Simulation summary

Calculations on the O atom (of those within 4 Å) whose 1s level changes most at an O vacancy (charge 0) in amorphous oxide of Ga and Zn in the atomic ratio 1:2 with r²SCAN with a full core hole (remark: such values missed their lab check; a learned potential made the glass; some sites include a lasting rearrangement of the glass) yield an E<sub>centroid</sub> (O K-edge XAS, 528–548 eV, 1 eV broadening, calibrated to expt. ZnO peak, avg. of the 6 sites bonded to 2 Ga + 1 Zn) of 538.67 eV, an E<sub>centroid</sub> (O K-edge XAS, 528–548 eV, 1 eV broadening, calibrated to expt. ZnO peak, avg. of the 5 sites bonded to 1 Ga + 2 Zn) of 538.63 eV, an E<sub>centroid</sub> (O K-edge XAS, 528–548 eV, 1 eV broadening, calibrated to expt. ZnO peak, avg. of the 5 sites bonded to 1 Ga + 3 Zn) of 538.68 eV, an O K-edge XAS centroid (528–548 eV, 1 eV broadening, calibrated to the measured ZnO peak, averaged over the 8 O sites bonded to 4 Zn) of 538.67 eV, an O K-edge XANES onset energy shift with respect to the same atom in the defect-free host, 28-site average of -0.31 eV and a change in onset energy of an atom's O K-edge absorption on introducing the defect, lowest of 28 sites of -1.02 eV.